Calculated properties

Task: estimate the optB88-vdW result for NaAg2InCl6 (R3) (-4.5% biaxial strain in the (0001) plane, other dimensions held).
Answer: calculated lowest direct bandgap 1.927 eV

Task: estimate the PBEsol result for ordered Rb0.5Cs0.25K0.25AgS (C2/m) (+1% biaxial strain in the (100) plane).
Answer: calculated band gap 0.33 eV

Task: estimate the r2SCAN result for ordered In0.8Al0.2Sb (Imm2) (remark: without LO-TO splitting).
Answer: highest-frequency Γ mode without LO–TO splitting 301 cm-1

Q: What does PBEsol give for ordered Mg0.5Cd2.5Pt2Au (I4/mmm)?
A: The longitudinal sound speed in the polycrystalline material is 3.679 km/s, the transverse wave speed cT in a polycrystalline solid is 1.648 km/s and the θD from the mean sound velocity is 215.6 K.